Simulation summary

Within r2SCAN+rVV10, HgCdPCl in C2/m (remark: without LO-TO splitting) is found to have a top zone-centre optical mode of 363 cm-1.
Within r2SCAN+rVV10, InPS₄ in I4̄ (remark: without LO-TO splitting) is found to have a top zone-centre optical mode of 550 cm-1.
Within r²SCAN, LiTcO₄ in Cmcm (remark: without LO-TO splitting) is found to have a top zone-centre optical mode of 974 cm-1.
Within HSE, Ra₂PbF₆ in Imm2 (remark: without LO-TO splitting) is found to have a top zone-centre optical mode of 303 cm-1.
Within r2SCAN+rVV10, LiTaOCl4 in C2/m (remark: without LO-TO splitting) is found to have a top zone-centre optical mode of 438 cm-1.
Within r²SCAN, CsNbMoO₆ in Ima2 (remark: without LO-TO splitting) is found to have a top zone-centre optical mode of 946 cm-1.
NaO₂H in Cm was studied in HSE (remark: without LO-TO splitting), where its top zone-centre optical mode equals 2785 cm-1.
Within r²SCAN, BaB₃O₅(OH) in P2₁ (remark: without LO-TO splitting) is found to have a top zone-centre optical mode of 2904 cm-1.